Crystal & Symmetry & Case & Functional & Result \\
\hline
Sr2MgGa3Sn4 & P-4m2 & - & DFT (r2SCAN) & abs. cross section per particle volume (small sphere in water, 400–700 nm) 11 μm²/μm³; abs. cross section per particle volume (small sphere in water, 700–1350 nm) 4.7 μm²/μm³ \\
Na2TlSn2Cl7 & #44 & - & r2SCAN+rVV10 & electron effective mass m* 0.47 m₀ \\
Mg4RhIrSn2 & #187 & recoil-free γ-ray resonance absorption by iridium-193 & DFT (r2SCAN) & isomer shift at Ir nuclei with respect to a metallic Ir absorber 0.01 mm/s \\
CrTi2F9 & C2 & - & r2SCAN+U & 3d orbital population per Cr atom (occupied states) 3.8; occupied Cr 3d band center relative to the valence band maximum -4.34 eV; 3d orbital population per Ti atom (occupied states) 1.9; occupied Ti 3d band center relative to the valence band maximum -3.70 eV; 2p orbital population per F atom (occupied states) 5.6; occupied F 2p band center relative to the valence band maximum -5.92 eV \\
NiFeV4O12 & C2 & - & r2SCAN+U & average spin moment per Ni atom including induced moments 2 μB; average spin moment per Fe atom including induced moments 4 μB \\
LaMg2Ru & #63 & - & DFT (r2SCAN) & average net Bader charge per La atom 1.03 e; average net Bader charge per Mg atom 1.08 e; average net Bader charge per Ru atom -3.20 e \\
KTl3F6 & #87 & - & DFT (r2SCAN) & nearest-neighbour bond length d(Tl–F) 2.17 Å; nearest-neighbour bond length d(K–F) 2.53 Å \\
Hf3PN6 & #36 & - & DFT (r2SCAN) & average net Bader charge per Hf atom 2.51 e; average net Bader charge per P atom 3.55 e; average net Bader charge per N atom -1.85 e \\
Nb4AlC2Sb & P-6m2 & - & DFT (r2SCAN) & formation enthalpy -0.5 eV/atom \\
VCo5Ga2 & #139 & - & DFT (r2SCAN) & V/N 12 A^3/atom \\
Zr2Co2Zn & #71 & - & DFT (r2SCAN) & average net Bader charge per Zr atom 1.38 e; average net Bader charge per Co atom -1.18 e; average net Bader charge per Zn atom -0.42 e \\
Ag5Se2F2 & #12 & - & DFT (r2SCAN) & DOS at EF 0.35 per eV per atom \\
Mg30ZnNiO32 & #123 & - & r2SCAN+U shifted to the HSE06 gap & long-wavelength index of refraction 1.71; high-frequency dielectric constant 2.93; RI at 589 nm 1.73; long-wavelength birefringence 0.005; birefringence (λ = 589 nm) 0.006; constringence 61 \\
La2Pd2Al & C2/c & - & DFT (r2SCAN) & mean Bader basin volume V_Bader of La 23.4 Å^3; mean Bader basin volume V_Bader of Pd 25.3 Å^3; mean Bader basin volume V_Bader of Al 18.8 Å^3 \\
NdAu2In4 & #62 & - & DFT (r2SCAN) & nearest-neighbour bond length d(Au–In) 2.80 Å; nearest-neighbour bond length d(Nd–In) 3.29 Å \\
Hf2Mn3Al & #194 & - & DFT (r2SCAN) & Re(ε) at 633 nm 0.43; optical dielectric constant (imaginary part, 633 nm) 24 \\